{"formula": "amorphous Ga-Zn oxide (Ga:Zn = 5:1)", "case": "Ga atom (bonded to 3 O; to 4 O without the defect; 1.77 Å from the defect) at an O vacancy (charge 0; the missing O was bonded to 3 Ga; nearest metals Ga at 1.5 Å, Ga at 1.8 Å, Ga at 2.4 Å, Zn at 3.2 Å and Ga at 3.5 Å)", "xc": "r2SCAN", "remark": "not checked against measurements; a learned potential made the glass; with the core hole its sign may differ", "initial-state gallium 1s core-electron binding energy minus its mean value in the film without defects [eV]": 0.11, "ΔEB(Ga 1s, initial state) with respect to the same site in the defect-free cell [eV]": 0.09}
{"formula": "InGaZnO₄ (amorphous, low density, 5.53 g/cm³)", "case": "Ga atom (bonded to 4 O; 3.66 Å from the defect) (the lower in shift of 2 such) at an O vacancy with one H 4.3 Å away (charge +1; as H on metal; the missing O was bonded to 3 Ga and 1 Zn; the metals nearest to the vacant site are Ga at 2.1 Å, Zn at 2.2 Å, Ga at 2.4 Å, Ga at 2.5 Å and Ga at 3.1 Å)", "xc": "r2SCAN", "remark": "not checked against measurements; a learned potential made the glass; the structure isn't a minimum in HSE06; without the cell's charged background, about 0.2 eV higher per unit of positive charge; with the core hole its sign may differ", "initial-state gallium 1s core-electron binding energy minus its mean value in the film without defects [eV]": -0.14, "ΔEB(Ga 1s, initial state) with respect to the same site in the defect-free cell [eV]": 0.02}
{"formula": "In-Ga-Zn oxide (amorphous, 1:3:6 metal atomic ratio)", "case": "Ga atom (bonded to 4 O; 2.96 Å from the defect) at an O vacancy (charge +2; the missing O was bonded to 1 Ga and 2 Zn; nearest metals Zn at 2.3 Å, Zn at 2.4 Å, Zn at 2.9 Å, Ga at 3.0 Å and Ga at 3.1 Å)", "xc": "r2SCAN", "remark": "not checked against measurements; a learned potential made the glass; includes a lasting rearrangement of the glass; without the cell's charged background, about 0.2 eV higher per unit of positive charge; with the core hole its sign may differ", "initial-state gallium 1s core-electron binding energy minus its mean value in the film without defects [eV]": 0.18, "ΔEB(Ga 1s, initial state) with respect to the same site in the defect-free cell [eV]": 0.48}
{"formula": "amorphous Ga-Zn-O with Ga:Zn = 2:1", "case": "Ga atom (bonded to 4 O; 1.85 Å from the defect) at an O vacancy (charge +2; the missing O was bonded to 2 Ga and 1 Zn; nearest metals Ga at 1.9 Å, Ga at 2.0 Å, Zn at 2.0 Å, Zn at 3.2 Å and Ga at 3.3 Å)", "xc": "r2SCAN", "remark": "not checked against measurements; a learned potential made the glass; includes a lasting rearrangement of the glass; without the cell's charged background, about 0.2 eV higher per unit of positive charge; with the core hole its sign may differ", "initial-state gallium 1s core-electron binding energy minus its mean value in the film without defects [eV]": -0.17, "ΔEB(Ga 1s, initial state) with respect to the same site in the defect-free cell [eV]": -0.08}
{"formula": "amorphous In-Ga-O with In:Ga = 3:1", "case": "Ga atom (neighbours O at 1.82, 1.85 and 1.86 Å; H at 1.56 Å; nearest metal Ga at 3.01 Å; 1.56 Å from the defect) at an O vacancy holding two H (charge +2; as one H on metal and a hydroxyl; the missing O was bonded to 2 In and 2 Ga; nearest metals Ga at 1.8 Å, In at 2.4 Å, Ga at 2.4 Å, In at 2.4 Å and Ga at 3.4 Å)", "xc": "r2SCAN", "remark": "not checked against measurements; a learned potential made the glass; without the cell's charged background, about 0.2 eV higher per unit of positive charge; with the core hole its sign may differ", "initial-state gallium 1s core-electron binding energy minus its mean value in the film without defects [eV]": -0.04, "ΔEB(Ga 1s, initial state) with respect to the same site in the defect-free cell [eV]": 0.07}
{"formula": "amorphous Ga-Zn-O with Ga:Zn = 1:2", "case": "Ga atom (bonded to 4 O; 2.69 Å from the defect) at interstitial H (charge -1; as H on metal; nearest metals Zn at 1.7 Å, Ga at 1.8 Å, Ga at 2.7 Å, Zn at 2.8 Å and Zn at 3.0 Å)", "xc": "r2SCAN", "remark": "not checked against measurements; a learned potential made the glass; usually not the lowest form at this charge; includes a lasting rearrangement of the glass; without the cell's charged background, about 0.2 eV higher per unit of positive charge; with the core hole its sign may differ", "initial-state gallium 1s core-electron binding energy minus its mean value in the film without defects [eV]": 0.15, "ΔEB(Ga 1s, initial state) with respect to the same site in the defect-free cell [eV]": -0.13}
{"formula": "In-Ga-Zn oxide (amorphous, 4:2:3 metal atomic ratio)", "case": "Ga atom (bonded to 4 O; 3.04 Å from the defect) at an O vacancy with one H 2.2 Å away (charge -1; as H on metal; the missing O was bonded to 1 In, 1 Ga and 2 Zn; the metals nearest to the vacant site are Zn at 1.4 Å, Ga at 1.5 Å, Zn at 2.0 Å, In at 2.4 Å and Zn at 3.4 Å)", "xc": "r2SCAN", "remark": "not checked against measurements; a learned potential made the glass; it may ionize in a larger cell; metals trap two of the electrons, and in HSE06 such forms are almost never as stable as charge +1; without the cell's charged background, about 0.2 eV higher per unit of positive charge; with the core hole its sign may differ", "initial-state gallium 1s core-electron binding energy minus its mean value in the film without defects [eV]": 0.30, "ΔEB(Ga 1s, initial state) with respect to the same site in the defect-free cell [eV]": 0.13}
{"formula": "In-Ga-Zn oxide (amorphous, 1:2:1 metal atomic ratio)", "case": "Ga atom (bonded to 4 O; 3.07 Å from the defect) at an O vacancy (charge 0; the missing O was bonded to 1 In, 1 Ga and 1 Zn; nearest metals Ga at 1.7 Å, Zn at 1.7 Å, In at 2.9 Å, Ga at 3.1 Å and Ga at 3.2 Å)", "xc": "r2SCAN", "remark": "not checked against measurements; a learned potential made the glass; includes a lasting rearrangement of the glass; with the core hole its sign may differ", "initial-state gallium 1s core-electron binding energy minus its mean value in the film without defects [eV]": 0.10, "ΔEB(Ga 1s, initial state) with respect to the same site in the defect-free cell [eV]": 0.09}
{"formula": "In-Ga-Zn oxide (amorphous, 3:2:1 metal atomic ratio)", "case": "Ga atom (bonded to 4 O; 3.36 Å from the defect) at an O vacancy holding two H (charge +2; as one H on metal and a hydroxyl; the missing O was bonded to 2 In, 1 Ga and 1 Zn; nearest metals Zn at 1.8 Å, Ga at 1.9 Å, In at 2.8 Å, In at 2.8 Å and In at 3.2 Å)", "xc": "r2SCAN", "remark": "not checked against measurements; a learned potential made the glass; without the cell's charged background, about 0.2 eV higher per unit of positive charge; with the core hole its sign may differ", "initial-state gallium 1s core-electron binding energy minus its mean value in the film without defects [eV]": -0.04, "ΔEB(Ga 1s, initial state) with respect to the same site in the defect-free cell [eV]": 0.05}
{"formula": "In-Ga-Zn oxide (amorphous, 1:4:1 metal atomic ratio)", "case": "Ga atom (bonded to 4 O; 3.20 Å from the defect) at interstitial H (charge -1; as a hydroxyl; nearest metals Ga at 2.3 Å, Ga at 2.4 Å, Ga at 2.6 Å, Ga at 2.7 Å and Ga at 2.8 Å)", "xc": "r2SCAN", "remark": "not checked against measurements; a learned potential made the glass; metals trap two of the electrons, and in HSE06 such forms are almost never as stable as charge +1; includes a lasting rearrangement of the glass; without the cell's charged background, about 0.2 eV higher per unit of positive charge; with the core hole its sign may differ", "initial-state gallium 1s core-electron binding energy minus its mean value in the film without defects [eV]": 0.31, "ΔEB(Ga 1s, initial state) with respect to the same site in the defect-free cell [eV]": -0.05}
{"formula": "amorphous In-Ga-O with In:Ga = 1:2", "case": "Ga atom (bonded to 5 O; to 4 O without the defect; 3.71 Å from the defect) at interstitial H (charge +1; as a hydroxyl; nearest metals Ga at 2.6 Å, Ga at 2.6 Å, Ga at 2.7 Å, Ga at 3.1 Å and In at 3.3 Å)", "xc": "r2SCAN", "remark": "not checked against measurements; a learned potential made the glass; includes a lasting rearrangement of the glass; without the cell's charged background, about 0.2 eV higher per unit of positive charge; with the core hole its sign may differ", "initial-state gallium 1s core-electron binding energy minus its mean value in the film without defects [eV]": 0.23, "ΔEB(Ga 1s, initial state) with respect to the same site in the defect-free cell [eV]": 0.03}
{"formula": "In-Ga-Zn oxide (amorphous, 5:1:6 metal atomic ratio)", "case": "Ga atom (bonded to 4 O; 3.88 Å from the defect) at an O vacancy with one H 2.6 Å away (charge -1; as H on metal; the missing O was bonded to 2 In and 2 Zn; the metals nearest to the vacant site are In at 1.6 Å, In at 1.9 Å, Zn at 2.6 Å, Zn at 2.7 Å and Zn at 2.9 Å)", "xc": "r2SCAN", "remark": "not checked against measurements; a learned potential made the glass; it may ionize in a larger cell; metals trap two of the electrons, and in HSE06 such forms are almost never as stable as charge +1; without the cell's charged background, about 0.2 eV higher per unit of positive charge; with the core hole its sign may differ", "initial-state gallium 1s core-electron binding energy minus its mean value in the film without defects [eV]": 0.25, "ΔEB(Ga 1s, initial state) with respect to the same site in the defect-free cell [eV]": -0.11}
{"formula": "In-Ga-Zn oxide (amorphous, 4:1:1 metal atomic ratio)", "case": "Ga atom (bonded to 4 O; 3.96 Å from the defect) at an O vacancy (charge 0; the missing O was bonded to 3 In; nearest metals In at 1.5 Å, In at 2.3 Å, In at 2.8 Å, In at 3.8 Å and In at 3.9 Å)", "xc": "r2SCAN", "remark": "not checked against measurements; a learned potential made the glass; includes a lasting rearrangement of the glass; with the core hole its sign may differ", "initial-state gallium 1s core-electron binding energy minus its mean value in the film without defects [eV]": -0.20, "ΔEB(Ga 1s, initial state) with respect to the same site in the defect-free cell [eV]": -0.33}
{"formula": "amorphous In-Ga-O with In:Ga = 1:5", "case": "Ga atom (bonded to 4 O; 3.35 Å from the defect) at an O vacancy holding one H (charge -1; as H on metal; the missing O was bonded to 1 In and 2 Ga; nearest metals Ga at 1.4 Å, Ga at 1.6 Å, In at 2.4 Å, Ga at 2.8 Å and Ga at 3.4 Å)", "xc": "r2SCAN", "remark": "not checked against measurements; a learned potential made the glass; metals trap two of the electrons, and in HSE06 such forms are almost never as stable as charge +1; without the cell's charged background, about 0.2 eV higher per unit of positive charge; with the core hole its sign may differ", "initial-state gallium 1s core-electron binding energy minus its mean value in the film without defects [eV]": -0.69, "ΔEB(Ga 1s, initial state) with respect to the same site in the defect-free cell [eV]": 0.00}
{"formula": "Ga₂O₃ (amorphous)", "case": "Ga atom (neighbours O at 1.85, 1.87, 1.87 and 1.90 Å; nearest metal Ga at 2.97 Å; 2.41 Å from the defect) at interstitial H (charge +1; as a hydroxyl; nearest metals Ga at 2.4 Å, Ga at 2.7 Å, Ga at 3.1 Å, Ga at 3.3 Å and Ga at 3.3 Å)", "xc": "r2SCAN", "remark": "not checked against measurements; a learned potential made the glass; without the cell's charged background, about 0.2 eV higher per unit of positive charge; with the core hole its sign may differ", "initial-state gallium 1s core-electron binding energy minus its mean value in the film without defects [eV]": 0.65, "ΔEB(Ga 1s, initial state) with respect to the same site in the defect-free cell [eV]": 0.24}
{"formula": "amorphous In-Ga-O with In:Ga = 2:1", "case": "Ga atom (neighbours O at 1.81, 1.87, 1.88 and 1.94 Å; nearest metal Ga at 2.89 Å; 2.6 Å from the defect) at an O vacancy (charge +2; the missing O was bonded to 2 In and 1 Ga; nearest metals Ga at 2.6 Å, In at 2.6 Å, In at 2.8 Å, In at 3.2 Å and In at 3.4 Å)", "xc": "r2SCAN", "remark": "not checked against measurements; a learned potential made the glass; includes a lasting rearrangement of the glass; without the cell's charged background, about 0.2 eV higher per unit of positive charge; with the core hole its sign may differ", "initial-state gallium 1s core-electron binding energy minus its mean value in the film without defects [eV]": 0.40, "ΔEB(Ga 1s, initial state) with respect to the same site in the defect-free cell [eV]": 0.43}